Calculated properties

formula	system	method	result
TaCo3	(0001) film, about 10 Å thick, with Ag for the outermost Co	DFT (r2SCAN)	net magnetization 0.16 Bohr magnetons per atom
HfZrSeS3O2	ultrathin sheet, biaxial strain ε∥ = -2%	DFT (PBE)	calculated largest energy gap near the Fermi level 0.904 eV; calculated electronic gap between occupied and empty levels 0.904 eV